Simulation summary

We ran rev-vdW-DF2 on TiSn₄S₁₀ [P3̄m1] and found that its computed minimum vertical band gap is 0.619 eV.
When MgSiO3 [Pbca] (+4.5% shear strain between [010] and [001]) is calculated with DSH, the computed minimum vertical band gap is 8.795 eV. Experimentally, unstrained MgSiO3 (enstatite, Pbca) has a band gap of 8.8 eV (300 K, normal-incidence specular reflectance).
When Ga2Al2NP3 [P3m1] is calculated with TASK, the computed minimum vertical band gap is 1.434 eV.
We ran GW (G₀W₀@r2SCAN) on C2N2 [Pbca] (+2% biaxial strain in the (001) plane) and found that its computed minimum vertical band gap is 9.194 eV.
We ran r2SCAN+rVV10 on TiPt₂S₃Se₃ [P3m1] ((0001) in-plane biaxial strain of +0.8%) and found that its computed minimum vertical band gap is 0.445 eV.
We ran GW (G₀W₀@LDA) on cubic perovskite CsPbBr₃ and found that its computed minimum vertical band gap is 2.449 eV.
We ran r2SCAN+D3(BJ) on CS₂ [P4₂/mnm] (at a pressure of 0.5 GPa) and found that its computed minimum vertical band gap is 3.003 eV.
When Na₆Si₂O₇ [P2/c] ((001) in-plane biaxial strain of -1%) is calculated with GW (G₀W₀@r2SCAN), the computed minimum vertical band gap is 6.212 eV.
We ran r2SCAN0 on CuAu-ordered CuInS2 [P-4m2] (-0.5% uniaxial strain along [110]) and found that its computed minimum vertical band gap is 2.132 eV and its median optical transition energy is 7.119 eV. Experiment gives unstrained CuInS2 (tetragonal, I-42d) a band gap of 1.5 eV (direct).
When Al₇P₆Sb [Cm] (at a pressure of 1 GPa) is calculated with TASK, the computed minimum vertical band gap is 1.242 eV.
We ran B3PW91 on NiZnGe6N6 [Fm-3m] and found that its computed minimum vertical band gap is 1.350 eV.
We ran HSE06 on Cs2Cu2Cd2Se3S [Cm] and found that its computed minimum vertical band gap is 3.190 eV and its hole eff. mass (directional harmonic avg.) is 1.014 mₑ.
When C38H40Cl6N6O2S2 [P-1] is calculated with HSE06+D3(BJ), the computed minimum vertical band gap is 1.043 eV and the hole eff. mass (directional harmonic avg.) is 0.966 mₑ.
When MgCd5Se6 [P-62m] (on the lattice of Ca5MgSe6) is calculated with HSE06, the computed minimum vertical band gap is 1.226 eV.
We ran r2SCAN+D3(BJ) on C10H8I2N2Pt [C2/c] (at 1.5 GPa) and found that its computed minimum vertical band gap is 1.726 eV.
We ran r2SCAN on NaGeBiTe₃ [P3m1] (+1% axial strain in the [0001] direction) and found that its computed minimum vertical band gap is 1.340 eV.
We ran GW (G₀W₀@HSE06) on Mg₃BN₃ [P4/mmm] and found that its computed minimum vertical band gap is 2.285 eV.
When ordered Si₀.₄Ge₀.₆ [R3m] (at a pressure of 4.5 GPa) is calculated with HSE06, the computed minimum vertical band gap is 1.678 eV.
We ran r2SCAN0 on C₈H₁₄O₄ [P1] (remark: doubtful: the cell may not be fully relaxed) and found that its computed minimum vertical band gap is 8.017 eV.
When SiCl₃ [R3̄] (at a pressure of 1.5 GPa) is calculated with r2SCAN+D3(BJ), the computed minimum vertical band gap is 5.623 eV.
We ran r2SCAN on GeSnSTe [R3m] and found that its computed minimum vertical band gap is 0.609 eV.
When Hg₄Zn₄SeSTe₆ [P1] ((001) in-plane biaxial strain of +1.2%) is calculated with HSE06, the computed minimum vertical band gap is 0.591 eV.
When C₈H₂₆Al₂N₄ [P1̄] ((001) in-plane biaxial strain of +1%) is calculated with HSE06+D3, the computed minimum vertical band gap is 5.132 eV.
When chalcopyrite AgGaS₂ ((100) plane strained biaxially by +1.6%, remaining dimensions unchanged) is calculated with evGW0@r2SCAN, the computed minimum vertical band gap is 2.334 eV. Experimentally, unstrained AgGaS2 (I-42d) has a band gap of 2.73 eV.